compound, symmetry, system, functional, remark, result, measured
alpha-CsPbCl3, -, -0.8% biaxial strain parallel to (001), HSE06@PBE, -, calculated minimum vertical band gap 2.670 eV, -
FeCo2NiB2, Cm, -, LAK, -, density of states within about 0.2 eV of the Fermi energy 0.559 states/eV per atom; spin polarization ratio near the Fermi energy -60.10 %; maximum local spin moment 2.670 μB, -
Ba3Ti2SnO9, Cmmm, -, rigid-ion Morse (force field), without LO-TO splitting, highest Γ-point phonon frequency 696 cm^-1, -
Gd9W4Sb, P63/mmc, -, PBE+U, -, lattice parameter along the a axis 9.746 angstrom; lattice parameter c 9.294 angstrom, -
4H-SiC, -, -, r2SCAN, -, CBM effective mass 0.35 m0, "electron mass = 0.36 m_e (4H, conductivity)"
HfCo2PdSi4, Pm, -0.75% biaxial strain parallel to (010), PBE, -, density of states within about 0.2 eV of the Fermi energy 0.464 states/eV per atom; strain-induced change in total energy 1.236 meV/atom; mean in-plane stress σ∥ (positive = tensile) -1.710 GPa, -
CuNiO2, P4/mmm, -, LDA, doubtful, enthalpy of formation -0.67 eV per atom, -
MoMnP2, P-3m1, -, LDA, -, total magnetic moment per atom 0.35 μ_B/atom, -
ZrS2, -, "sheet, constrained to the TiS2 lattice", PBE, -, lowest ω_opt(Γ) (< 0 if imaginary) 130.2 cm^-1, -
YSc2AlN4, I4/mmm, +1% [100] uniaxial strain, PET-OMat-S (machine-learned potential), -, volume 11.8 Å^3/atom, -
Nb2CSb MAX phase, P63/mmc, -, MACE-MPA-0 (machine-learned potential), -, compression modulus 195 GPa, -
ScZnAlO4, R3m, +1% biaxial strain in the (0001) plane, PBEsol, -, relative change in the (0001) interplanar spacing -0.862 %, -
YScIn2N4, R-3m, -4.5% uniaxial strain along [11-20], r2SCAN, -, static εr 46.4, -
InSc3N4, Pmm2, -, r2SCAN+D3(BJ)-ATM, -, lowest ω_opt(Γ) (< 0 if imaginary) 82.44 cm^-1; ⟨ε∞⟩ 6.705; polarization-averaged long-wavelength refractive index 2.589, -
Cs4SnTeS3, Cc, -, PW91, doubtful: it includes the strain energy of another functional's geometry, configurational energy (R3m ordering taken as zero) -7.112 meV/atom, -
Zr2Ti3N5, R-3m, -, PBE, -, lattice parameter along the a axis 3.113 angstrom; lattice parameter c 37.98 angstrom; density 6.189 g/cm^3; mean nearest-neighbour distance 2.179 angstrom; distance from zirconium to the closest atom in its first coordination shell 2.260 angstrom; first-shell Zr bond distance (max.) 2.262 angstrom, -